DFT results

Calculations on C16H6F4N2O2 in P21/c with PET-OMat-S+D3(BJ) (machine-learned potential) (remark: without LO-TO splitting) yield a highest-frequency Γ mode without LO–TO splitting of 3222 cm⁻¹.

With PBEsol, we obtain for Fe5Al3 in Cmmm (uniaxial strain ∥ [001]: +1.5%, transverse dimensions constant) an electronic DOS in a window of about ±0.2 eV centered on the Fermi energy of 0.999 states/eV per atom, a spin polarization around the Fermi energy of -30.14 %, a largest single-site spin moment (m_max) of 2.038 μ_B, a strain energy per atom of 2.955 meV atom⁻¹ and a uniaxial tensile stress (negative in compression) of 5.585 GPa.

With r²SCAN-L, we obtain for HfMo2SnS8 in P2/m (at p = 4 GPa) an electronic DOS in a window of about ±0.4 eV centered on the Fermi energy of 0.321 states/eV per atom.

With PBEsol, we obtain for Fe5Ge in P4/mmm (remark: doubtful: it relaxed to a cell whose proportions differ from the given one's by over 8%) a V/N of 11.1 Å³ per atom.

With r²SCAN+rVV10, we obtain for Bi2Se3 (bismuth(III) selenide) in P31c (-1% biaxial strain parallel to (10-10)) an electron effective mass of 0.24 m0. In the lab, unstrained Bi2Se3 (R-3m) shows an electron mass of 0.16 m_e (density-of-states, from transport, extrapolated to band edge).

Calculations on RbLiMoO4 (rubidium lithium molybdate) in P63 with HSE06 yield a calculated smallest direct gap of 6.247 eV.

With rev-vdW-DF2, we obtain for AuGaSSe in P3m1 a V/N of 22.2 Å³ per atom.

Calculations on WCo4Pt in F-43m with PBEsol yield a net spin moment of 0.43 μB/atom.

Calculations on Nb2MoAl in Pm-3m with HSE06 (remark: doubtful: it includes the strain energy of another functional's geometry) yield a formation enthalpy of -0.20 eV/atom.

Calculations on K2NaNF6 in Fm-3m with HSE06 yield a calculated band gap E_g of 4.29 eV.

Calculations on CoNi4Ru2Al4 in P3m1 with HSE06 yield a calculated band gap E_g of 0.00 eV.

With GFN1-xTB (tight binding), we obtain for Nb3Se4 in P63/m an elastic stiffness constant C33 of 88.51 GPa, an elastic stiffness constant C44 of 41.25 GPa, an isotropic Poisson ratio (VRH) of 0.219, a longitudinal acoustic velocity (polycrystalline average) of 3.440 km/s, a transverse acoustic velocity v_T in polycrystalline form of 2.063 km/s and a Debye temperature derived from elastic moduli of 248.8 K.

With r²SCAN, we obtain for WMoRuCu in Pmm2 (at p = 10 GPa) a V/N of 13.7 Å³ per atom.

With PET-OMat-S (machine-learned potential), we obtain for LaKSeTe in R3m a V/N of 36.2 Å³ per atom.

With PBEsol, we obtain for CuPt-ordered InP0.5As0.5 a B_0 of 61 GPa.

With PET-MAD-S 1.6 (machine-learned potential), we obtain for Cs4RbCuSb2 in R-3m (+2% uniaxial strain along [1-100]) a V/N of 43.5 Å³ per atom.